First-principles data

crystal; symmetry; case; method; remark; ¹⁷O hyperfine coupling (A_xx + A_yy + A_zz)/3 [MHz]; ¹⁷O anisotropic HFCC A_aniso (A∥ = A_iso + 2A_aniso) [MHz]
α-quartz SiO2; P3221; Hf on Si's site next to interstitial Na, charge 0, spin 1/2, about C1 symmetry, nucleus: O with 1 Si at 1.59 Å, 1 Hf at 2.03 Å and 1 Na at 2.25 Å, 2.03 Å from the atom with the most spin; r2SCAN on HSE06 geometries; "this charge is never the stable one; in a test radical the isotropic part was over 25% off the all-electron value"; -24.6; -3.80